Within r2SCAN, from the optical spectrum, NiPdAs (No. 189) is found to have an ω_p,intra of 4.00 eV.
BaRhPdPt3 (P-6m2) was studied in r2SCAN, from the optical spectrum, where its ω_p,intra equals 4.00 eV.